Calculated properties

Calculations on 6H-SiC in P63mc (started as P63mc (form 2)) with r²SCAN (remark: doubtful: it includes the strain energy of another functional's geometry) yield a total energy per atom referenced to the zinc-blende (B3) structure of -0.17 meV atom⁻¹.
With r²SCAN+rVV10, we obtain for boron nitride in P-6m2, no. 187 (starting from the WC-type structure) (remark: doubtful: it includes the strain energy of another functional's geometry) a total energy per atom referenced to the zinc-blende (B3) structure of 2701 meV atom⁻¹.
With PET-OMat-S (machine-learned potential), we obtain for rocksalt zinc selenide a total energy per atom referenced to the zinc-blende (B3) structure of 309.7 meV atom⁻¹.
With PET-OMAD-S (machine-learned potential), we obtain for hexagonal zinc sulfide a total energy per atom referenced to the zinc-blende (B3) structure of 2.23 meV atom⁻¹.
With r²SCAN, we obtain for wurtzite boron phosphide a total energy per atom referenced to the zinc-blende (B3) structure of 13.86 meV atom⁻¹.